We ran r²SCAN on Pb4GeSe3Te2 in Cm (in the unit cell of Pb4SnSe3Te2) and found that its reciprocal of the direction-averaged inverse hole effective mass is 0.226 m0. We ran DFT-LDA on BiLiK2Cl6 in P4/mmm and found that its reciprocal of the direction-averaged inverse hole effective mass is 0.183 m0. We ran GGA-PBE on ordered Ge0.5Si0.5O2 in C2 (uniaxial ε_[100] = +2.4%, ε⊥ = 0) and found that its reciprocal of the direction-averaged inverse hole effective mass is 2.148 m0, its strain-induced change in total energy is 1.483 meV atom⁻¹ and its uniaxial stress (+ tensile, − compressive) is 1.635 GPa. When Ge5Si9 in Cm is calculated with GGA-PBE, the reciprocal of the direction-averaged inverse hole effective mass is 0.165 m0. We ran GGA-PBEsol on PbHfSr2O6 in Fm-3m and found that its reciprocal of the direction-averaged inverse hole effective mass is 1.229 m0. We ran r2SCAN+D3(BJ)-ATM on In2Ag2SeS3 in C2 and found that its reciprocal of the direction-averaged inverse hole effective mass is 0.308 m0. We ran GGA-PBE on ordered Zr0.5Ti0.5O2 in P4/nbm (remark: doubtful) and found that its reciprocal of the direction-averaged inverse hole effective mass is 2.779 m0. When GeSc2Se2Te2 in I-4m2 (uniaxial [100] strain of +2.25%) is calculated with GGA-PBE (remark: doubtful: the gap is so narrow that the bands may be inverted), the reciprocal of the direction-averaged inverse hole effective mass is 0.430 m0.